According to HSEsol, CsSnIBr<sub>2</sub> perovskite (P4/mmm, No. 123) (remark: doubtful: it includes the strain energy of another functional's geometry) has an energy relative to the composition-weighted average of CsSnI<sub>3</sub> and CsSnBr<sub>3</sub> in their Pm-3m forms of 2.846 meV atom⁻¹.